DFT results

At the DFT (r2SCAN) level, LaHgGa(0001) (P$\bar{6}$m2, hexagonal) (remark: perhaps lowered by a distortion) shows a γ$_{surf}$ of 0.95 J/m^2.
According to DFT-PBEsol, HfZnAl(101) (Imma, orthorhombic) has a γ$_{surf}$ of 1.95 J/m^2.
According to DFT (LDA), BaTi$_{2}$As$_{2}$O(001) (P4/mmm, tetragonal) (differently terminated) has a γ$_{surf}$ of 1.12 J/m^2.
At the DFT (r2SCAN) level, Nb$_{5}$B$_{6}$(081) (Cmmm, orthorhombic) shows a γ$_{surf}$ of 3.13 J/m^2.
At the r²SCAN+U level, CaMgFe$_{2}$Ti$_{2}$(PO$_{4}$)$_{6}$(10$\bar{1}$4) (R3, rhombohedral) (remark: may be polar) shows a γ$_{surf}$ of 1.43 J/m^2.
According to RPBE, Pd$_{5}$Sn(110) (Cmme, orthorhombic) has a γ$_{surf}$ of 0.97 J/m^2.
According to DFT (r2SCAN), the (01-12) surface of K3BaPt8 (R3m) has a γ$_{surf}$ of 0.94 J/m^2.
According to DFT (r2SCAN), KNa$_{2}$CuO$_{2}$(112) (I4mm, tetragonal) (remark: may be polar) has a γ$_{surf}$ of 0.60 J/m^2.
At the DFT (r2SCAN) level, the (331) surface of NbFeSb (F-43m) (no spin) (remark: may be polar) shows a γ$_{surf}$ of 2.23 J/m^2.
According to DFT (r2SCAN), the (010) surface of Ti3Rh5 (Pbam) has a γ$_{surf}$ of 2.41 J/m^2.
According to DFT (r2SCAN), ErPt$_{5}$(30$\bar{3}$1) (P6/mmm, hexagonal) has a γ$_{surf}$ of 1.64 J/m^2.
According to DFT (r2SCAN), the (110) surface of Mn8CoNi9Al18 (C2/m) has a γ$_{surf}$ of 1.91 J/m^2.